First-principles data

- clean α-Al2O3(0001), reaction Al(OiPr)3* + 3 H* (on O) → Al vacancy holding 3 H + Al(OiPr)3(g) at a top Al atom (originally bonded to 3 O), surface unit cell of 1.37 nm²: rev-vdW-DF2//r2SCAN+rVV10 (remark: not checked against measurements) desorption energy (E_des) of the etch product 7.00 eV
- zircon-type ZrSiO4, Ni_{i}: r²SCAN (remark: a lower state may be missing) local magnetic moment on the Ni atom in charge state +2, within its PAW sphere 1.58 μ_B, local magnetic moment on the Ni atom in charge state +1, within its PAW sphere 0.92 μ_B
- wurtzite gallium nitride (P63mc), (Ga_{i}–P_{N}) defect complex, charge +3, Cs symmetry, atom: the defect's P, with 5 Ga as neighbours: r²SCAN ωE (stiffest axis, all other atoms clamped) 428 cm⁻¹, single-atom vibrational frequency along the axis of intermediate stiffness with all other atoms frozen 421 cm⁻¹, Einstein-oscillator wavenumber ν̃_E for one atom vibrating along its axis of smallest force constant in an otherwise rigid lattice 384 cm⁻¹
- α-cristobalite SiO2(101) with 4.9 single silanols per nm², band of the O-H stretch of hydrogen-bonded OH bonded to Si (one mode per cell) at the reacting site after the step O-SiMe3* + HfCl4 → O-HfCl3* + SiMe3Cl (earlier: SiMe3(NMe2) binds at O-H and loses NMe2 as HNMe2), 1.6 nm² cell: rev-vdW-DF2 (remark: not checked against measurements; the product may have lower forms) IR intensity per cell from the dynamic dipole normal to the surface 120 km/mol
- monoclinic ZrO2 (P21/c), Ga on Zr's site next to Nb on Zr's site, charge +1, spin 1/2, about C1 symmetry, nucleus: O with 3 Zr at 2.04 to 2.20 Å, 2.73 Å from the atom with the most spin: HSE (remark: a lower, rearranged state exists) isotropic hyperfine interaction with the oxygen-17 nucleus -10.0 MHz, electron–nuclear dipolar coupling constant T for ¹⁷O (A∥ = A_iso + 2T) -8.50 MHz, net spin within the atom's Voronoi cell 0.048 electrons, atomic s spin population ρs (PAW sphere) 0.002 electrons, l = 1 component of the spin population in the atom's PAW sphere 0.044 electrons
- clean GaP(110) slab, reaction GaCl(g) → GaCl* (adsorption of a growth species), 1.25 nm² surface cell: RPBE//r2SCAN+rVV10 (remark: not checked against measurements) adsorption energy (negative if bound) -0.51 eV
- hexagonal lanthanum oxide (P-3m1), bromine diffusing interstitially, path: the lowest for long-range travel within one plane, charge -1: r²SCAN (remark: a rival form or path lies close; not checked against measurements) energy barrier to migration with the cell volume changed hydrostatically by -1.5% 1.078 eV, energy barrier to migration with the cell volume changed hydrostatically by +1.5% 1.005 eV, migration barrier Em (ε_biaxial = -2%, (001) plane) 0.750 eV, migration barrier Em (ε_biaxial = +2%, (001) plane) 1.279 eV, migration energy at -1% strain under uniaxial stress along [100], most favorable orientation 0.880 eV, migration energy at +1% strain under uniaxial stress along [100], most favorable orientation 0.976 eV
- hydroxylated β-Ga2O3(010) at a terminal OH coverage of 5.8 nm⁻² and a bridging OH coverage of 5.8 nm⁻², C atom (in C4H10GaO; bonded to 2 H, C and Ga) of the adsorbed product of the step O-GaEt2* + N2O → O-GaEt(OEt)* + N2 (earlier: GaEt3 binds at O-H and loses Et as C2H6), surface concentration Γ = 0.73 nm⁻²: r2SCAN ΔSCF on r2SCAN+rVV10 geometries (remark: not checked against measurements; the product may have lower forms) core-level binding-energy shift of C 1s with respect to C bonded to 2 H, C and Ga in GaEt3 vapor 0.18 eV, C 1s core-level binding energy shift, initial-state term, relative to C bonded to 2 H, C and Ga in triethylgallium vapor 1.08 eV, final-state (screening) part of the C 1s shift (relative to C bonded to 2 H, C and Ga in gaseous GaEt3) -0.90 eV
- N at the symmetric Σ17 [001] tilt grain boundary with (530) boundary plane in bcc W, most favorable interstitial site, 1 solute per 0.88 nm² of boundary: r²SCAN (remark: this method missed its lab check) E_seg vs. interstitial solute in bulk W (E_seg < 0: segregation favored) -2.59 eV
- reaction iPr-dad* → CH3CH(CH3)NCHCHNC(CH3)CH3* + H* on Ni(111), iPr-dad: 1,4-diisopropyl-1,4-diazabutadiene: RPBE//rev-vdW-DF2 transition-state energy relative to the adsorbed reactant 0.98 eV, Ea,app (from the gas-phase reactant) 0.89 eV
- single Ir impurity in organosilicate low-k glass (SiCOH) with one methyl group for each three Si, charge state q = 0, lowest-energy site per supercell, averaged over supercells: r²SCAN (remark: the glass is a bond-switching model) QB(Ir) -0.27 e, total magnetic moment 1 μ_B
- non-crystalline Ga-Zn oxide of metal composition Ga:Zn = 5:1, Ga atom (bonded to 4 O at 1.86 to 1.91 Å), pristine, quenched model 6: r2SCAN with semicore states (remark: such values missed their lab check; a learned potential made the glass; the sign means little, as η is near 1) ⁷¹Ga NMR quadrupolar coupling parameter C_Q -19.2 MHz
- Mn/Pt(111) (single adatom, 1.5% biaxial compression): transition-state theory on PBEsol with r2SCAN+rVV10's prefactor (remark: not checked against measurements) hop frequency per pathway in the easiest direction at 25 °C 7e+09 s⁻¹, hop frequency per pathway in the easiest direction at 100 °C 2.3e+10 s⁻¹, hop frequency per pathway in the easiest direction at 250 °C 8.8e+10 s⁻¹
- HZO (Pc), (W_{Hf}–La_{Zr}) defect complex, polar orthorhombic phase, Hf and Zr in alternate (001) planes, charge -1, spin 1, about C1 symmetry, nucleus: La with 8 O at 2.24 to 2.90 Å, part of the defect, 3.76 Å from the atom with the most spin: HSE net spin within the atom's Voronoi cell 0.005 electrons, integrated d spin density inside the atomic PAW sphere 0.003 electrons, f-orbital spin population in the atom's PAW sphere 0.001 electrons
- non-crystalline Ga-Zn oxide of metal composition Ga:Zn = 1:1, Ga atom (neighbours O at 1.80, 1.85 and 1.87 Å; H at 1.57 Å; nearest metal Zn at 3.00 Å; 1.57 Å from the defect) at an O vacancy holding two H (charge 0; as two H on metals; the missing O was bonded to 2 Ga and 1 Zn; nearest metals Ga at 1.7 Å, Ga at 2.0 Å, Zn at 2.4 Å, Zn at 3.0 Å and Zn at 3.3 Å): LAK ΔSCF on r2SCAN geometries (remark: not checked against measurements; a learned potential made the glass) ΔEB(Ga 2p) with respect to the pristine-film Ga average -0.57 eV
- diamond cubic Si (Fd-3m), N on Si's site next to Sn on Si's site, net spin 0 μB at charge +1 and 1 μB at charge 0: DD-r2SCAN + one-dimensional multiphonon theory with HSE06 coupling (remark: such values missed their lab check badly, and real capture can be far faster) σp (direct multiphonon, 300 K, q = 0) 3.6e-16 cm²
- ditungsten carbide (P-31m), rhodium diffusing interstitially: r²SCAN QTAIM charge of Rh in the ground-state configuration -0.46 e, magnetic moment of Rh in the lowest-energy state 0 μ_B, relaxation volume in the lowest-energy state 13.6 Å³, shortest Rh-C distance in the lowest-energy state 2.15 Å, shortest Rh-W distance in the lowest-energy state 2.49 Å
- polar orthorhombic (Pca21) Hf0.5Zr0.5O2 with uncompensated vacancies on 1.56% of the O sites, (001) film at +2% biaxial strain, one quasi-random Hf16Zr16O63 cell, uniform polarization reversal through the tetragonal structure: r²SCAN (remark: not checked against measurements; the tetragonal structure is no minimum here, so the path may pass by others) total energy change on polarization reversal with the dopant configuration frozen -0.4 meV per formula unit, half of the polarisation reversal 2P_s along the c-axis 44.5 μC/cm2
- diniobium nitride (P-31m), O at a vacancy trap on the N sublattice, most stable of the nonequivalent N vacancy sites, O neighboring 6 Nb: r²SCAN net Bader charge of oxygen -1.40 e, oxygen atomic volume V from Bader partitioning 8.8 Å³
- AlIr (Pm-3m), bromine diffusing interstitially: r2SCAN+rVV10 + harmonic transition-state theory on rescaled r2SCAN geometries and vibrations (remark: not checked against measurements; the real crystal is probably full of vacancies, unlike this ideal one; the small cell strains the interstitial, raising its energy; the small cell strains the saddle, raising its energy; the path seems to pass a lower site, so the real barrier is higher; most of the impurity would be trapped at vacancies, so a measured diffusivity would be lower) log10 of the diffusion coefficient in m²/s at 100 °C -21.8, log10 of the diffusion coefficient in m²/s at 400 °C -15.4, log10 of the diffusion coefficient in m²/s at 800 °C -12.4, Arrhenius activation energy Ea of diffusion at 400 °C 1.06 eV, common logarithm of the diffusion frequency factor D₀ in m²/s at 400 °C -7.4
- non-crystalline Ga-Zn oxide of metal composition Ga:Zn = 1:2, Zn atom (neighbours O at 1.91, 2.03 and 2.05 Å; H at 1.66 Å; nearest metal Zn at 2.55 Å; 1.66 Å from the defect) at an O vacancy holding two H (charge 0; as two H on metals; the missing O was bonded to 1 Ga and 3 Zn; nearest metals Ga at 1.7 Å, Zn at 2.2 Å, Zn at 2.4 Å, Zn at 2.5 Å and Zn at 3.3 Å): HSE06 on r2SCAN geometries (remark: such values missed their lab check; a learned potential made the glass; includes a lasting rearrangement of the glass) ⁶⁷Zn C_Q -22.1 MHz, η (EFG) 0.65
- bare (100) facet of TiN, band of the rock of CH3 bonded to Si (the 3rd highest in wavenumber of 3 such; one mode per cell) at the reacting site after the step SiMe3Cl → SiMe3* + Cl*, 1.2 nm² supercell: GGA-PBEsol (remark: such values missed their lab check in r2SCAN+rVV10; the product may have lower forms) band position (harmonic approximation) 664 cm⁻¹
- Ru(0001) (clean), band of the antisymmetric Ru-O stretch of O bonded to three Ru (3 modes per cell) at the reacting site after the step RuO4 → RuO3* + O*, 1.0 nm² supercell: GGA-PBEsol (remark: the product may have lower forms) average length of the stretching bonds 1.972 Å
- amorphous multicomponent oxide with In, Ga and Zn cations in a mole ratio of 1:4:1, O atom (bonded to 1 In, 2 Ga and 1 Zn; 3.38 Å from the defect) at interstitial H (charge -1; as a hydroxyl; nearest metals Ga at 2.4 Å, In at 2.4 Å, Ga at 2.5 Å, Zn at 2.6 Å and Ga at 2.7 Å): HSE06 on r2SCAN geometries (remark: such values missed their lab check; a learned potential made the glass; metals trap two of the electrons, and in HSE06 such forms are almost never as stable as charge +1) nuclear quadrupole coupling constant C_Q of ¹⁷O -2.50 MHz